At the PBEsol level, a substitutional tin impurity at the germanium site (site 1 of 2) in SrMgRh₂Ge₂ in P4mm, tetragonal (1-in-8 replacement) shows a ΔE_sub of 0.34 eV.

According to BEEF-vdW, the (100) surface of CdVO3 in Pnma (14.3 Å film) has a CBM depth below vacuum of 3.76 eV.

According to r2SCAN+SOC, Zr substituting for In (site 2 of 2) in In3Te4 in R-3m (1 in 12) has a DOS near E_F (about ±0.4 eV) of 0.271 states/eV per atom.

At the r2SCAN level, a 2D form of WSTe in Pmma, orthorhombic (2 layers thick) shows a computed E_g^dir of 1.358 eV.

At the PET-OMat-S (machine-learned potential) level, a substitutional zinc impurity at the indium site (8-fold site) in La₉Ru₄In₅ in I4/mmm, tetragonal (1-in-10 replacement) shows a ΔE_sub of 0.49 eV.

According to HISS, the (101) facet of V₈Cr in I4/mmm, tetragonal (8.4 Å thick layer) has a DOS near E_F (about ±0.2 eV) of 0.846 states/eV per atom.

According to LAK, Y₂VIrRh₂ in C2/m, monoclinic has a computed band gap of 0.00 eV.

At the LDA level, a substitutional lutetium impurity at the lanthanum site in rhombohedral LaCuO₃ (1-in-8 replacement) shows a DOS near E_F (about ±0.4 eV) of 0.282 states/eV per atom.